First-principles data

LiBiO₃ in R3c by r2SCAN meta-GGA → mean atomic volume 11.6 A^3/atom